First-principles data

crystal	space group	case	functional	electron affinity [eV]	experimental value
HfPt3Se8	P2/m	sheet, 1 layer	PBE	4.5	-
TlAlPAs	Pm	(010) surface, 10.4 Å film	LDA	4.5	-
(0001)-oriented hexagonal La$_2$O$_3$ surface	-	film 6.0 angstroms in thickness	r2SCAN	1.4	La2O3 (P-3m1): electron affinity = 1.9 eV
(11$\bar{2}$0)-oriented CdZnTe$_2$ surface	P3m1	film 8.8 angstroms in thickness	PBEsol	3.6	-
(10$\bar{1}$1)-oriented Li$_2$SnN$_2$ surface	P$\bar{3}$m1	film 10.1 angstroms in thickness	revTPSS	2.6	-
PtS2	P-3m1	sheet, 2 layers	PBE+D3(BJ)	4.7	-
(11$\bar{2}$0)-oriented Al$_5$As$_4$Sb surface	R3m	film 4.1 angstroms in thickness	revPBE+D3(BJ)	3.7	-
(100)-oriented Al$_2$BP$_3$ surface	I$\bar{4}$m2	film 7.2 angstroms in thickness	PBEsol	4.9	-
(11$\bar{2}$0)-oriented In$_2$Ga$_3$As$_5$ surface	R3m	film 6.2 angstroms in thickness	PBE	4.6	-
(11$\bar{2}$0)-oriented RbKH$_2$ surface	R$\bar{3}$m	film 6.2 angstroms in thickness	PBE+D3(BJ)	1.1	-
(001)-oriented rutile-type SiO$_2$ surface	-	film 4.0 angstroms in thickness	PW91	5.0	SiO2 (phase not stated): electron affinity = 0.9 eV
(001)-oriented ZrGeO$_4$ surface	I4$_1$/a	film 10.5 angstroms in thickness	r2SCAN	3.4	-
(001)-oriented B1 LiCl surface	-	film 7.7 angstroms in thickness	PBE	1.3	-
chalcopyrite CuInSe2	I-42d	(110) surface, 6.2 Å film	PBEsol	4.4	CuInSe2 (I-42d): electron affinity = 4.6 eV
monoclinic ordered Sb$_2$S$_{0.5}$Se$_{0.5}$Te$_2$	C2/m	2D form, N = 2 layers	HSE06	4.3	-
(100)-oriented Mg$_2$SnO$_4$ surface	Pbam	film 10.4 angstroms in thickness	PBE+D3	4.8	-